DFT results

| Compound | Symmetry | Case | Functional | Average nearest-neighbour interatomic distance [Å] | Shortest In nearest-neighbour distance [Å] | Longest In–neighbour distance in the first coordination sphere [Å] |
|---|---|---|---|---|---|---|
| Cu3InO2 | No. 166 | +1.6% (0001) biaxial strain, out-of-plane dimension fixed | GGA-PBEsol | 1.950 | 2.505 | 2.505 |